CuMnVO4 [Cmcm, #63]
functional: PBE+U
net magnetic moment: 0.00 μB per atom